r2SCAN+rVV10 predicts that a neutral Mn antisite on the Ti site in TiMnCoSn (space group F-43m) (32 atoms per supercell) (remark: doubtful: the cells may be in different spin or electronic states, so their differences needn't come from the stated change) has a computed energy of the lowest unoccupied state relative to the highest occupied state of 0.000 eV.

HISS gives NaGaAs (space group C2/m) a computed lowest direct bandgap of 1.195 eV.

r2SCAN-L predicts that a neutral Ge antisite on the Ni site (site 1 of 3) in Y2Ni4Ge3Si (space group P-4m2) (30 atoms per supercell) has an average DOS within approximately ±0.4 eV of the Fermi level of 0.444 states/eV per atom.

hybrid DFT (HSE06) gives Sr4CdCuP2As2 (space group Cm) (remark: doubtful: it includes the strain energy of another functional's geometry) an energy of mixing ΔE_mix (reference states: Sr2CuPAs and Sr2CdPAs, both in space group Cmc21) of 8.511 meV per atom.

DFT (LDA) predicts that Ta replacing Nb (site 1 of 3) in Nb2SSe3 (space group P-6m2) (substituted fraction x = 1/12) has an average DOS within approximately ±0.4 eV of the Fermi level of 0.742 states/eV per atom.

PET-OMat-S (machine-learned potential) gives PtGaAl4(110) (space group I4_1/amd) (10.5 Å thick film) a surface energy σ of 1.10 J/m^2.

hybrid DFT (HSE06) predicts that Ga replacing As (8-fold site) in tantalum diarsenide (TaAs2) (space group C2/m) (substituted fraction x = 1/32) has a computed energy of the lowest unoccupied state relative to the highest occupied state of 0.000 eV.

OFR2 gives Ge replacing C (next to 3 Nb and 1 Si) in NbMo2SiC4 (space group P3m1) (substituted fraction x = 1/16) (remark: doubtful: it includes the strain energy of another functional's geometry) a ΔE_sub of 1.98 eV.

DFT (LDA) predicts that Te replacing Se in cinnabar-type mercury selenide (space group P3_221) (substituted fraction x = 1/12) has a computed largest eigenvalue gap in the neighborhood of the Fermi level of 0.788 eV and a computed energy of the lowest unoccupied state relative to the highest occupied state of 0.788 eV. As measured, undoped HgSe (F-43m) has a band gap of 0.0 eV (zero-gap material).

DFT (PBEsol) predicts that the (11-20) surface of BaIr (space group P63/mmc) (10.9 Å film) has a work function Φ of 2.45 eV.

DFT (r2SCAN) predicts that Ta substituting for Ti (site 1 of 3) in Ti5Co3 (space group P4/mmm) (1 in 20) has a unit-cell parameter a of 2.997 Å, a cell length c of 12.70 Å, a ⟨d⟩ from the doped site to its 8 NNs of 2.596 Å and a volumetric strain based on volume per atom of 0.521 %.

hybrid DFT (HSE06) gives a neutral H monovacancy in a sheet of LiH2N (48 atoms per supercell) (remark: doubtful: the result may have an error that comes from the set-up or the analysis) a max. atomic spin moment ms of 0.284 μB.

DFT (r2SCAN) predicts that the (001) surface of TiPd2 (space group I4/mmm) (4.3 Å film) has a work function Φ of 4.75 eV.

rVV10 gives HfZrSeTe3 (space group Cm) an enthalpy of formation of -0.92 eV/atom.

HSE12 gives an ultrathin sheet of InNbO3 (space group R-3) (1 layer thick) a computed bandgap of 3.55 eV.

PET-OMat-S (machine-learned potential) gives Zn replacing Pt in PtPd2Ni9 (space group P4/mmm) (substituted fraction x = 1/4) a ΔE_sub of -0.20 eV.